Calculated properties

BaK4Rb (No. 164) was studied in r2SCAN (remark: the magnetic order is undecided), where its largest local moment equals 0.02 Bohr magnetons, its spontaneous magnetization equals 0.01 T and its magnitude of the spin polarisation P at the Fermi energy equals 4 %.
Within HSEsol, of the electrons alone, at long wavelengths, CuSi2P3 (Cmc21) is found to have a Δn of 0.115 and an index of refraction of 3.331.
The (100) facet of GeHgSe (No. 11) was studied in r2SCAN+rVV10, where its electron work function equals 4.32 eV.
Cu2MgPtO4 (P2/m) was studied in r2SCAN+U, where its bulk modulus equals 147 GPa.
Ca3O4V (No. 221) was studied in r2SCAN+U, where its computed band gap Eg equals 3.23 eV.
ordered Cd0.15Zn0.85O (No. 6) was studied in HSE06, where its computed Eg (direct) equals 2.18 eV, its ρ_calc equals 5.87 g cm⁻³ and its decomposition energy (negative if stable) equals 10 meV per atom.
Sc3C4 (P4/n) was studied in r2SCAN, where its formation enthalpy equals -0.49 eV atom⁻¹.
In experiments on Cu2O (cuprite, Pn-3m), the formation enthalpy is -168.6 kJ/mol (298 K). Within r2SCAN+U, Cu2O (No. 64) is found to have a formation enthalpy of -0.52 eV atom⁻¹.
Within r2SCAN+U, Nb3O6Ti (No. 148) (temperature: 300, grain: 50) is found to have a phonon thermal conductivity κph in the direction where it is highest, from the Boltzmann equation with r2SCAN+U at room temperature of 14.17 W m-1 K-1, an orientation-averaged κph at room temperature with all elements monoisotopic (Boltzmann transport, r2SCAN with a Hubbard U correction) of 12.79 W m-1 K-1, a four-phonon scattering fraction for heat-carrying modes at room temperature from the Boltzmann transport equation with r2SCAN+U of 2.6 %, a phonon mean free path at 50% cumulative lattice thermal conductivity at room temperature (BTE, r2SCAN+U) of 111.1 nm, an a-axis lattice thermal conductivity κ_lat at room temperature (r2SCAN+U, phonon BTE) of 12.07 W m-1 K-1 and a b-axis lattice thermal conductivity κl at room temperature from Boltzmann transport theory at the r²SCAN+U level of 12.07 W m-1 K-1.
Within r2SCAN, La3SbO3 (Pnma) is found to have a ρ_calc of 6.25 g cm⁻³, a decomposition energy (negative if stable) of 24 meV per atom and a cohesive energy of 6.35 eV atom⁻¹.
Within r2SCAN+rVV10, AgCs2Se4V (No. 72) is found to have a bulk modulus of 19 GPa.
Be5Sb2SiTe4 (No. 115) was studied in HSEsol, where its computed Eg (direct) equals 1.68 eV, its ρ_calc equals 5.07 g cm⁻³ and its decomposition energy (negative if stable) equals 19 meV per atom.
CrVF4 (C2/m) was studied in r2SCAN+U, where its formation enthalpy equals -2.83 eV atom⁻¹.
The (010) facet of CuK5O4 (No. 9) was studied in r2SCAN+U (remark: perhaps lowered by a distortion), where its surface energy equals 0.48 J m-2.
Nd2Be2O5 (C2/c) was studied in r2SCAN, where its V/N equals 11.0 Å^3/atom.
Rb2GeSbOS3I (P21) was studied in r2SCAN+rVV10, where its ρ_calc equals 3.70 g cm⁻³ and its cohesive energy equals 3.54 eV atom⁻¹.
Experimentally, S2W (P63/mmc) has a thermal conductivity of 53 W/(m K) (bilayer). Within Boltzmann equation in PET-MAD, on a structure that the potential relaxed and DFT didn't, 2H-S2W (No. 194) (temperature: 300) is found to have an average phonon thermal conductivity at room temperature from Boltzmann transport with an ML potential of 97.72 W m-1 K-1, an isotropic average of κl at room temperature in the absence of isotopic disorder (MLFF-based Boltzmann transport calculation) of 126.48 W m-1 K-1, an average phonon linewidth as a percentage of frequency at room temperature from a BTE calculation with a machine learning potential (MLP) of 0.22 %, a coherence (tunnelling) conductivity normalised to total κL at room temperature (BTE, MLIP force constants) of 0.03 %, a fraction of the scattering of heat-carrying phonons arising from four-phonon (4ph) processes at room temperature in a Boltzmann transport calculation with a machine learning interatomic potential (MLIP) of 6.1 % and a κ-weighted median phonon MFP (MLIP, BTE, 300 K) of 271.4 nm.
Within r2SCAN, TaMo2N (P4/nmm) is found to have a V/N of 13.2 Å^3/atom.
Ge2NdZn2 (No. 139) was studied in r2SCAN, where its ρ_calc equals 7.26 g cm⁻³, its decomposition energy (negative if stable) equals 51 meV per atom and its electronic density of states at the Fermi level N(EF) equals 0.36 per eV per atom.
Al2GaKP4Sn (No. 186) was studied in HSE06, where its computed band gap Eg equals 1.26 eV.
Pb3BiNiNb3O13 (Cc) was studied in r2SCAN, where its computed band gap Eg equals 0.85 eV.
Within r2SCAN, the (12-32) facet of Ca2Cu3Zn14 (No. 166) is found to have a surface energy of 1.20 J m-2.
B3BiC3PdSc2 (No. 143) was studied in HSE06 (remark: without spin-orbit coupling), where its computed band gap Eg equals 0.15 eV.
Within r2SCAN, ordered AuCd0.75Zn0.25 (No. 51) is found to have an rms Fermi velocity of 13.32 10⁵ m/s, a ħω_p,a of 8.47 eV, an ωp,b of 8.20 eV and a plasma frequency for light polarized along c of 7.36 eV.